Formula, Case, Method, Remark, "Infrared intensity gained (per cell, as that of one line of the same height) [km/mol]"
otherwise hydrogen-terminated Ge(110) surface, "gain peak (mostly the Ge-H stretch of GeH bonded to three Ge) in the infrared difference spectrum (after less before, reacting groups only, field normal to the surface, 20 cm-1 line width) of the step B2H6(g) → BH3* + BH3(g) (at two bonded surface atoms (bare Ge and bare Ge)), 1.4 nm² surface cell", r2SCAN+rVV10, not checked against measurements; the product may have lower forms, 10